DFT results

Ga7P2As3Sb2 (space group R3m) | PBEsol | calculated gap between filled and empty levels: 0.000 eV
In5Ga2P5As2 (space group Cm) | LDA | calculated gap between filled and empty levels: 0.000 eV
CsAuNH3 (space group C2/c), Ba-for-Cs substitution, substitution level 1/8 | r2SCAN | calculated gap between filled and empty levels: 0.000 eV
RbGaBiH (space group P3m1), neutral missing Bi atom, simulation box of 36 atoms | BEEF-vdW | calculated gap between filled and empty levels: 0.000 eV
In2GaAlN4 (space group P-42m), Pb-for-Ga substitution, substitution level 1/4 | HSE06 | calculated gap between filled and empty levels: 0.000 eV
Rb2MnF5 (space group P4/mmm), Ti-for-Mn substitution, substitution level 1/4 | PBE0 | calculated gap between filled and empty levels: 2.821 eV | net spin moment of the cell: 5 μB | largest spin moment on one atom: 4.378 μB
In2Ga4P3Sb3 (space group P3m1), Al-for-Ga substitution (next to 3 P and 1 Sb), doped with 25% aluminum | r2SCAN | calculated gap between filled and empty levels: 0.000 eV
diamond cubic Si (space group Fd-3m), Cl substituting for Si, 1 in 32 | r2SCAN (remark: doubtful: the moment doesn't fit the electron count, so bands are partly filled on this k-mesh) | calculated gap between filled and empty levels: 0.000 eV
W2S2SeTe (space group P3m1), Po-for-Te substitution (site 1 of 2), substitution level 1/8 | MN12-SX | calculated gap between filled and empty levels: 0.000 eV
InAlN2 (space group Pmn21), neutral missing In atom (site 2 of 2), simulation box of 32 atoms | r2SCAN+D4 | calculated gap between filled and empty levels: 0.000 eV
Ga4PAs2Sb (space group Amm2), neutral missing Sb atom, simulation box of 32 atoms | r2SCAN+D3(BJ) | calculated gap between filled and empty levels: 0.000 eV
sodium hexatitanate (space group C2/m), neutral missing O atom (site 2 of 7), simulation box of 42 atoms | HSE06 (remark: doubtful: the run may have ended in a false, metastable or unconverged electronic or spin state) | calculated gap between filled and empty levels: 0.000 eV